[PBEsol] Al8CoLu2 (P4/mmm), shear strain of +2.25% between the [100] and [001] directions: calculated band gap = 0.00 eV
[HSE06@PBE] zinc-blende HfC (F-43m) (remark: doubtful: the step to a band edge, which was taken from another method's bands, may not hold here): calculated band gap = 0.96 eV
[GFN1-xTB (tight binding)] ordered W0.5Mo0.5S3 (Amm2), biaxially strained by +4.5% in the (001) plane, cell otherwise fixed (remark: doubtful: it relaxed to a cell whose proportions differ from the given one's by over 8%): calculated band gap = 0.00 eV
[HSE06] Sb2Se3 (C2/c), at 2 GPa: calculated band gap = 0.54 eV [expt.: Sb2Se3 (orthorhombic, Pnma) at ambient pressure: band gap = 1.2 eV (0 K, approximate)]